When CuGe6Yb2 (C2/m) is calculated with r²SCAN, the C11 is 152 GPa, the C12 is 49.8 GPa, the C13 is 49.9 GPa, the C22 is 132 GPa, the C23 is 37.0 GPa and the C33 is 131 GPa.
We ran r²SCAN on FNTh (R-3m) and found that its C11 is 248 GPa, its C12 is 115 GPa, its C13 is 95.3 GPa, its C33 is 221 GPa, its C44 is 67.7 GPa and its C14 is 12.3 GPa.